Computed values

## Ge(100)-(2×1):H,OH (one OH and one H per dimer, every OH on the same side of the row) after substituting F for 0.8 OH per nm², reaction OH(surface) + HF(g) → F(surface) + H2O(g), periodic surface cell, 1.28 nm² in area
HSE06//r2SCAN+rVV10 results
remark: r2SCAN+rVV10 missed its lab check on metals
mean reaction energy (from zero up to this coverage): -0.29 eV

## initially bare Si0.5Ge0.5(100), with buckled dimers (p(2×2)), after adsorbing 6.5 H per nm², reaction 1/2 H2(g) → H(surface), 1.23 nm² cell
RPBE//r2SCAN+rVV10 results
remark: r2SCAN+rVV10 missed its lab check on metals; one random arrangement of the alloy
mean reaction energy (from zero up to this coverage): -0.60 eV
mean reaction energy (from 4.9 per nm² up to this coverage): -0.64 eV